Calculations on the reaction [C2H5S2]* + HfCl4 → Cl* + [C2H5S2]HfCl3 at a full inhibitor layer of 1,2-ethanedithiol (bound by ethanedithiol + OH* → C2H5S2* + H2O; 3.3 per nm²) on amorphous HfO<sub>2</sub> surface bearing 6.7 OH groups per nm² (cell footprint 1.19 nm²) with rev-vdW-DF2//r2SCAN+rVV10 (remark: not checked against measurements; one patch of a glass that a learned potential made; the separated products may be too high) yield a reaction energy (from the separated reactants to the separated products) of -0.01 eV.